Calculated properties

BiScSe2Te (R3m) was studied in DFT-HSE06, where its calculated minimum direct energy gap equals 1.905 eV.